Simulation summary

tetragonal MoO₂ (+1.5% biaxial strain in the (110) plane) was studied in r²SCAN, where its strain normal to the (110) plane equals -0.719 %. Rh8Ge (I4/mmm) (+3% biaxial strain in the (110) plane) was studied in r²SCAN, where its strain normal to the (110) plane equals -3.998 %. Within r²SCAN, tetragonal intermetallic VPd₇ (I4/mmm) (+2% biaxial strain in the (110) plane) is found to have a strain normal to the (110) plane of -1.529 %. tetragonal sodium aluminum hydride Na₂AlH₅ (P4/mmm) (+3.6% biaxial strain in the (110) plane) was studied in HSE06, where its strain normal to the (110) plane equals -3.407 %. Within r²SCAN, tetragonal intermetallic MgCdSc₃Ag (I4/mmm) (+2% biaxial strain in the (110) plane) is found to have a strain normal to the (110) plane of -1.887 %. Within r²SCAN, SrNi2P2 (I4/mmm) (-1.2% biaxial strain in the (110) plane) is found to have a strain normal to the (110) plane of 1.187 %. RhSn2 (I4/mcm) (-1% biaxial strain in the (110) plane) was studied in r²SCAN, where its strain normal to the (110) plane equals 0.789 %. Within r²SCAN, Pb2RuTaO6 (P4/mmm) (+1% biaxial strain in the (110) plane) is found to have a strain normal to the (110) plane of -0.941 %. tetragonal zinc indium antimonide Zn₂InSb₂ (I4/mmm) (+1.2% biaxial strain in the (110) plane) was studied in r²SCAN, where its strain normal to the (110) plane equals -1.530 %. Within r²SCAN, Mg3La4Ge (P4/mmm) (+0.5% biaxial strain in the (110) plane) is found to have a strain normal to the (110) plane of -0.279 %. tetragonal intermetallic RaCr₂Bi₂ (I4/mmm) (+2% biaxial strain in the (110) plane) was studied in GGA-PBEsol, where its strain normal to the (110) plane equals -1.911 %. Within HSE06, tetragonal tungsten molybdenum oxide W₃MoO₁₂ (I4mm) (+1% biaxial strain in the (110) plane) is found to have a strain normal to the (110) plane of -0.744 %. Within GGA-PBEsol, tetragonal intermetallic USn₃ (P4/mmm) (+4.5% biaxial strain in the (110) plane) is found to have a strain normal to the (110) plane of -2.299 %. Within r²SCAN, tetragonal intermetallic YFeGa (P4/nmm) (-2% biaxial strain in the (110) plane) is found to have a strain normal to the (110) plane of 0.932 %. tetragonal intermetallic ScZrBi (I4/mmm) (-3% biaxial strain in the (110) plane) was studied in r²SCAN, where its strain normal to the (110) plane equals 2.205 %. tetragonal neptunium rhodium germanide NpRh₂Ge₂ (I4/mmm) (+0.5% biaxial strain in the (110) plane) was studied in GGA-PBEsol, where its strain normal to the (110) plane equals -0.286 %. tetragonal GeNi₅Si (P4/mmm) (-1% biaxial strain in the (110) plane) was studied in r²SCAN, where its strain normal to the (110) plane equals 0.946 %. Within r²SCAN, VTl2F4 (I4/mmm) (-3% biaxial strain in the (110) plane) is found to have a strain normal to the (110) plane of 3.460 %. tetragonal chromium carbide Cr₃C₂ (P4/mbm) (+1.5% biaxial strain in the (110) plane) was studied in r²SCAN, where its strain normal to the (110) plane equals -1.262 %. tetragonal AsBiTl₂ (I4̄2d) (+2.4% biaxial strain in the (110) plane) was studied in r²SCAN, where its strain normal to the (110) plane equals -1.930 %. tetragonal intermetallic Ti₂NiZn₅ (I4/mmm) (+1% biaxial strain in the (110) plane) was studied in r²SCAN, where its strain normal to the (110) plane equals -1.319 %. sigma-AlTa₂ (+2.4% biaxial strain in the (110) plane) was studied in r²SCAN, where its strain normal to the (110) plane equals -1.630 %. tetragonal copper tantalum vanadium telluride Cu₆TaVTe₈ (P4̄m2) (+1% biaxial strain in the (110) plane) was studied in HSE06, where its strain normal to the (110) plane equals -0.511 %. tetragonal F₅GeK₂NaO (I4mm) (+2.25% biaxial strain in the (110) plane) was studied in HSE06, where its strain normal to the (110) plane equals -1.168 %. Within r²SCAN, tetragonal intermetallic Nb₅CuAl₄ (P4/mmm) (-0.8% biaxial strain in the (110) plane) is found to have a strain normal to the (110) plane of 1.260 %. Within r²SCAN, CrMnPt6 (P4/mmm) (+2% biaxial strain in the (110) plane) is found to have a strain normal to the (110) plane of -1.571 %. InSe (I4/mmm) (-1% biaxial strain in the (110) plane) was studied in r²SCAN, where its strain normal to the (110) plane equals 0.532 %. trippkeite As₂CuO₄ (-1.5% biaxial strain in the (110) plane) was studied in r2SCAN+D3(BJ), where its strain normal to the (110) plane equals 0.690 %. Within GGA-PBEsol, Ta2RhAuCo2Cd2 (P-4m2) (+2% biaxial strain in the (110) plane) is found to have a strain normal to the (110) plane of -1.676 %. Within r²SCAN, TiWMn (I4mm) (+2% biaxial strain in the (110) plane) is found to have a strain normal to the (110) plane of -1.741 %. Within GGA-PBEsol, Sc4TiCd5 (P4/mmm) (+1% biaxial strain in the (110) plane) is found to have a strain normal to the (110) plane of -0.603 %. rutile O₂Ru (+0.5% biaxial strain in the (110) plane) was studied in r²SCAN, where its strain normal to the (110) plane equals -0.244 %.